Simulation summary

Calculations on fcc thallium (r2SCAN-optimized geometry) with HSE06 (remark: the lattice has imaginary phonons at 295 K in one or more functionals) yield a mean Fermi velocity v_F of 14.6 ×10⁵ m/s.
With HSE06, we obtain for AgHf₂ (I4/mmm) (r2SCAN-optimized geometry) a mean Fermi velocity v_F of 6.72 ×10⁵ m/s.
Calculations on PtBiSe (P2₁3) (r2SCAN-optimized geometry) with HSE06 yield a mean Fermi velocity v_F of 5.60 ×10⁵ m/s.
Calculations on Lu2CoGa8 (P4/mmm) (r2SCAN structure) with LAK yield a mean Fermi velocity v_F of 7.99 ×10⁵ m/s.
With HSE06, we obtain for InPtSc (P-62m) (r2SCAN-optimized geometry) a mean Fermi velocity v_F of 5.37 ×10⁵ m/s.
With HSE06, we obtain for Bi₂Ni (C2/m) (structure optimized with r2SCAN, axes chosen so that a > c > b) a mean Fermi velocity v_F of 7.58 ×10⁵ m/s.
Calculations on LaAu (Pnma) (r2SCAN structure, axes b < c < a) with LAK yield a mean Fermi velocity v_F of 3.80 ×10⁵ m/s.
Calculations on NiLaAsO (P4/nmm) (r2SCAN-optimized geometry) with r2SCAN yield a mean Fermi velocity v_F of 5.16 ×10⁵ m/s.
Calculations on pentamagnesium digallide (Ibam) (relaxed using the r2SCAN functional, c the shortest axis and b the longest) with LAK yield a mean Fermi velocity v_F of 8.65 ×10⁵ m/s.
Calculations on Cu₄Lu₃Ge₄ (Immm) (r2SCAN-relaxed structure, a < b < c) with r2SCAN + spin-orbit coupling yield a mean Fermi velocity v_F of 6.66 ×10⁵ m/s.
Calculations on LaRh3Ga2 (P6/mmm) (r2SCAN structure) with HSE06 yield a mean Fermi velocity v_F of 7.86 ×10⁵ m/s.
With LAK, we obtain for Zn₄Pd₁₃La₆ (Im-3m) (r2SCAN-optimized geometry) a mean Fermi velocity v_F of 4.06 ×10⁵ m/s.
Calculations on 1T-HfTe2 (P-3m1) (r2SCAN structure) with LAK (remark: without dispersion, so weakly bound layers or chains may lie too far apart; its Fermi surface is small, so slight doping could change this greatly; it has a gap, or nearly one, in some functional, so may be no metal; the lattice has imaginary phonons at 295 K in one or more functionals) yield a mean Fermi velocity v_F of 2.95 ×10⁵ m/s.
With LAK, we obtain for Ba5Al5Sn (P-6m2) (r2SCAN structure) a mean Fermi velocity v_F of 5.29 ×10⁵ m/s.
Calculations on D0a Ni₃Mo (r2SCAN-optimized geometry with lattice parameters a < c < b) with LAK yield a mean Fermi velocity v_F of 3.22 ×10⁵ m/s.
Calculations on PtBaAs₂ (Cmcm) (relaxed using the r2SCAN functional, c the shortest axis and b the longest) with PBEsol yield a mean Fermi velocity v_F of 6.66 ×10⁵ m/s.
Calculations on RhSc₃C₄ (C2/m) (relaxed using the r2SCAN functional, c the shortest axis and b the longest) with PBEsol yield a mean Fermi velocity v_F of 3.18 ×10⁵ m/s.
With r2SCAN, we obtain for RhScGe (Pnma) (at the r2SCAN equilibrium geometry, lattice constants ordered b < a < c) a mean Fermi velocity v_F of 3.81 ×10⁵ m/s.
With LAK, we obtain for GaHf₂ (I4/mcm) (r2SCAN-optimized geometry) a mean Fermi velocity v_F of 4.34 ×10⁵ m/s.
With r2SCAN, we obtain for CaNi2Si (P63/mmc) (r2SCAN structure) a mean Fermi velocity v_F of 6.32 ×10⁵ m/s.
Calculations on Ni₁₂Li₂P₇ (P-6) (r2SCAN-optimized geometry) with r2SCAN yield a mean Fermi velocity v_F of 2.86 ×10⁵ m/s.
Calculations on Ga₅Pd₁₃ (C2/m) (structure optimized with r2SCAN, axes chosen so that a > c > b) with r2SCAN + spin-orbit coupling yield a mean Fermi velocity v_F of 5.89 ×10⁵ m/s.
Calculations on Ti2AlC MAX phase (P63/mmc) (r2SCAN structure) with r2SCAN yield a mean Fermi velocity v_F of 5.30 ×10⁵ m/s.
With r2SCAN, we obtain for Au₂CaGe₂ (I4/mmm) (r2SCAN-optimized geometry) a mean Fermi velocity v_F of 10.0 ×10⁵ m/s.